| compound | space group | method | remark | result |
|---|---|---|---|---|
| Al3As2Sb | P3m1 | GGA-PBEsol | - | hole mass (harmonic mean over directions) 0.225 m_e; shear modulus (Hill average) 34.79 GPa; Young's modulus (Hill average) 88.42 GPa; elastic constant C11 116.3 GPa; elastic constant C12 40.14 GPa |
| KHgF | P4/nmm | r²SCAN | - | hole mass (harmonic mean over directions) 0.307 m_e |
| GdOH | P4/nmm | LDA+U | - | hole mass (harmonic mean over directions) 0.812 m_e; largest spin moment on one atom 6.865 μB |
| LaLuCu2O2Se2 | #99 | mTASK | - | hole mass (harmonic mean over directions) 0.761 m_e |
| NaGaIn2Cl6 | #148 | rev-vdW-DF2 | doubtful | hole mass (harmonic mean over directions) 1.298 m_e |
| YSeO | #64 | r2SCAN+D3(BJ) | - | hole mass (harmonic mean over directions) 0.397 m_e |
| In3P2As | #25 | GGA-PBEsol | doubtful: the gap is so narrow that the bands may be inverted | hole mass (harmonic mean over directions) 0.055 m_e |
| NaLiAg2HfS4 | #111 | GGA-PBEsol | doubtful | hole mass (harmonic mean over directions) 0.900 m_e |
| CsRb2TeF | #123 | r²SCAN | - | hole mass (harmonic mean over directions) 0.670 m_e; shear modulus (Hill average) 11.57 GPa; Young's modulus (Hill average) 28.98 GPa; elastic constant C11 37.26 GPa; elastic constant C12 12.69 GPa |
| TiSi5C6 | #156 | DFT-LDA | - | hole mass (harmonic mean over directions) 0.813 m_e |
| ScClI2 | #12 | vdW-DF3-opt1 | - | hole mass (harmonic mean over directions) 0.754 m_e |
| barium aluminum niobate | #225 | MVS | doubtful | hole mass (harmonic mean over directions) 1.221 m_e |
| Zn7Se2Te5 | #160 | r²SCAN | - | hole mass (harmonic mean over directions) 0.280 m_e |
| Fr2K6Te3Se | #42 | MN15-L | - | hole mass (harmonic mean over directions) 1.843 m_e |
| ScSnSbTe4 | #160 | DFT-LDA | - | hole mass (harmonic mean over directions) 0.958 m_e |
| SrPb2Te3 | #164 | MS0 | - | hole mass (harmonic mean over directions) 0.249 m_e |
| RbKSe | Pnma | r2SCAN+D3(BJ)-ATM | - | hole mass (harmonic mean over directions) 1.619 m_e |
| KLiTe | #187 | WC | doubtful | hole mass (harmonic mean over directions) 1.335 m_e |
| BaSb2O6 | C2/m | r²SCAN | doubtful | hole mass (harmonic mean over directions) 2.662 m_e |
| aluminum tetraoxycarbide | #82 | r²SCAN | - | hole mass (harmonic mean over directions) 5.230 m_e |
| HgZn5S6 | P3m1 | r²SCAN | - | hole mass (harmonic mean over directions) 0.584 m_e |
| BeCd3Te2Se2 | #35 | GGA-PBEsol | - | hole mass (harmonic mean over directions) 0.548 m_e; shear modulus (Hill average) 18.90 GPa; Young's modulus (Hill average) 50.41 GPa; highest zone-centre vibration of the computed cell 420.9 cm⁻¹; energy of mixing from BeCd3Se4 and BeCd3Te4 in the P-43m structure 16.39 meV/atom; Poisson's ratio (Hill average) 0.334 |
| LiLuTe2 | #156 | GGA-PBEsol | - | hole mass (harmonic mean over directions) 0.294 m_e; shear modulus (Hill average) 8.72 GPa; Young's modulus (Hill average) 24.00 GPa; elastic constant C11 64.69 GPa; elastic constant C12 20.51 GPa |
| InAlGa2As2Sb2 | Pm | LMBJ | - | hole mass (harmonic mean over directions) 0.174 m_e |